Computed values

compound  system  method  remark  Bader charge q_mol of the molecule [e]  guest molecule bond length [Å]  max. glass-atom displacement [Å]  ΔE_strain of the amorphous host [eV]
low-density a-SiO2  one HF molecule, at one cell's lowest site, centred 2.63 Å from the nearest atom of the undisturbed glass, closest contact H to O 1.71 Å, at rest  r2SCAN+rVV10  the glass is a bond-switching model  -0.03  0.948  0.04  0.04